tetragonal Al2BiS4 in #126, Br(S) / r2SCAN with HSE06 band edges / emission FWHM at 300 K for hole capture in charge state 0: 0.52 eV
SrMgNiH4 in P213, H vacancy, site 4a at 0.93 0.93 0.93 / r2SCAN with HSE06 band edges (remark: further charges may be stable) / luminescence band width at 300 K for capture of an electron by the defect with charge +1: 0.37 eV